First-principles data

- C5H4OS3 (P21/c): r²SCAN+rVV10 shifted to the HSE06 gap refractive index at 589 nm in a direction 23° from the a axis 1.76, refractive index for 589 nm light polarised parallel to the b-axis 2.17, 589 nm refractive index for polarization 16° off the c-axis 2.24
- Ba1 S6 Sb1 Ta1 (P312): r²SCAN+rVV10 shifted to the HSE06 gap ordinary index no at 589 nm (E ⊥ c) 3.30, refractive index n in the crystallographic c direction at λ = 589 nm 2.93